DFT results

DFT-PBEsol predicts that MnCoPdNi (space group Pmm2) has a DOS near EF (about ±0.2 eV) of 0.850 states/eV per atom, a ⟨vF⟩ of 2.699 10⁵ m/s, an electron spin polarization in an energy window around EF of -37.83 % and a largest atomic spin magnetic moment of 3.228 μB.
BLYP predicts that the (001) face of silver perrhenate scheelite (14.5 Å slab) has an ionization potential (IP) of 7.32 eV.
WC predicts that the (001) face of cubic strontium disilicide (9.7 Å slab) (remark: doubtful: it includes the strain energy of another functional's geometry) has a γ_surf of 0.95 J/m².
DFT-PBE gives the (11-20) face of MgZn₄SSe₄ (space group R3m) (6.1 Å slab) an electron affinity χ of 3.68 eV.
DFT-PBE predicts that a V_{N}× center (next to 3 Si) in Ge₃Si₃N₈ (space group P-6) (relative to the pure elements, supercell of 28 atoms) (remark: doubtful: it includes the strain energy of another functional's geometry) has a formation energy E_f of 5.48 eV.
DFT-PBE predicts that the (110) face of zinc-blende indium antimonide (space group F-43m) (14.1 Å slab) has a calculated band gap of 0.41 eV. Experimentally, bulk InSb (sphalerite, F-43m) has a band gap of 0.17 eV (300 K, direct).
SCAN gives SiGe (space group P1) a calculated largest gap near EF of 0.756 eV and a calculated energy of the lowest unoccupied state relative to the highest occupied state of 0.756 eV. In the lab, Si0.5Ge0.5 (alloy, amorphous) shows an optical gap of 1.43 eV (film, hydrogenated a-Si,Ge:H, about 50 at.% Ge, magnetron sputtered, Tauc plot).
PBE+D3(BJ) gives MoSTe (space group Cm) an enthalpy of formation of -0.63 eV/atom.
DFT-PBEsol gives an Ag_{Ru} center in RuPt (space group P4/mmm) (-1.6% (001) epitaxial strain, dopant fraction 1/16) a DOS near EF (about ±0.4 eV) of 1.238 states/eV per atom.
PET-OMAD-S (machine-learned potential) predicts that a V_{Zn}× center in Hg₂ZnTe₃ (space group C2) (relative to the pure elements, supercell of 24 atoms) has a formation energy E_f of 1.49 eV.
AM05 predicts that BeZnO₂ (space group I-42d) has a calculated largest gap near EF of 2.839 eV and a calculated energy of the lowest unoccupied state relative to the highest occupied state of 2.839 eV.
DFT-PBE gives Na₄AgCl₅ (space group C2/m) a calculated largest gap near EF of 2.702 eV and a calculated energy of the lowest unoccupied state relative to the highest occupied state of 2.702 eV.
DFT-r2SCAN gives the (010) face of TaWSi₄ (space group Cmmm) (15.9 Å slab) a γ_surf of 2.29 J/m².
DFT-PBEsol gives the (100) face of HfThSi₂O₈ (space group I-4m2) (10.3 Å slab) a γ_surf of 0.80 J/m².
DFT-PBEsol predicts that Rb₂Cu₂Ti₂P₃N (space group Fmm2) (remark: doubtful: the cell and its end members may not have kept one structure) has an energy relative to the composition-weighted average of RbCuTiN₂ and RbCuTiP₂ in their P-4m2 forms of -22.92 meV atom⁻¹.
PET-OMAD-S (machine-learned potential) gives Pb₃CGe₂ (space group F222) an average volume per atom of 26.8 Å^3/atom.